r2SCAN+U+rVV10 gives CsMnIn2Br5 (space group I4/mcm, No. 140) a mean atomic volume of 33.0 Å3/atom. r2SCAN predicts that Y3FeAg (space group P21/m, No. 11) has a net magnetization of 0.00 μB per atom. r2SCAN gives LiSmCu2P2 (space group P-3m1, No. 164) an EFG asymmetry (P) of 0.00. r2SCAN gives V2Ru5Si (space group Pbam, No. 55) an interband ε2 at 0.5 eV of 42, an interband ε2 at 0.75 eV of 48, an interband ε2 at 1 eV of 43, an interband ε2 at 1.25 eV of 42, an interband ε2 at 1.5 eV of 55 and an interband ε2 at 2 eV of 48. r2SCAN+rVV10 gives MnSn2SbTe5 (space group Cmc21, No. 36) a minimum manganese–tellurium bond distance d_min of 2.67 Å, a minimum antimony–tellurium bond distance d_min of 2.82 Å and a minimum tin–tellurium bond distance d_min of 2.99 Å. r2SCAN predicts that Zn2Ga3Al2 (space group Immm, No. 71) has a 450 nm reflectance of 83 %, a 550 nm reflectance of 84 %, a 633 nm reflectance of 81 % and a 650 nm reflectance of 82 %. r2SCAN predicts that BaSbO2F (space group Cmcm) has an electron band mass of 0.91 m₀. r2SCAN+U gives Cr2Ti3Sn(PO4)6 (space group P1) a conduction-band density-of-states effective mass of 12 m₀, a NC (300 K) of 1.1e+21 cm⁻³, a gap to the next-higher conduction band in the same spin channel of 0.13 eV, an energy offset to the CBM of the other spin channel of 0.20 eV, a hole DOS mass mdh of 16 m₀ and a Nv at 300 K of 1.6e+21 cm⁻³. r2SCAN gives RuRh3Ga4 (space group P4/mmm, No. 123) a minimum rhodium–gallium bond distance d_min of 2.59 Å and a minimum ruthenium–gallium bond distance d_min of 2.59 Å. r2SCAN predicts that In3GaO6 (space group R-3) has a linear pressure coefficient of Eg of 40.3 meV/GPa, a calculated dE_g/d ln V of -7.16 eV, a calculated dE_g^dir/d ln V of -6.50 eV and a bulk modulus of elasticity of 177 GPa. r2SCAN gives La2Pd3CuGa4 (space group P-4m2, No. 115) a principal EFG component Vzz at the La site of 4.45 ×10²¹ V/m², an EFG asymmetry (La) of 0.42, a La quadrupolar coupling magnitude of 22.2 MHz, a position of the highest-frequency peak in the lanthanum NQR spectrum of 4.67 MHz, a principal EFG component Vzz at the Cu site of 1.42 ×10²¹ V/m² and an EFG asymmetry (Cu) of 0.00. r2SCAN gives AgCoSe2 (space group R-3m, No. 166) a mean atomic volume of 20.1 Å3/atom.